First-principles data

At the ωB97X-D3(BJ) level, the saddle point for the gas-phase IrCl3 + SiH2I2 → IrCl2I + SiH2ClI ligand-exchange reaction (triplet channel) shows a distance between the Ir and Cl atoms of the bond being broken of 2.32 Å, a Mayer bond order for the Ir-Cl bond being cleaved of 0.62, a distance between the Si and I atoms of the bond being broken of 2.74 Å, a Mayer bond order for the Si-I bond being cleaved of 0.63, a length of the developing iridium–iodine bond of 2.54 Å and a Mayer bond order of the developing iridium–iodine bond of 0.81.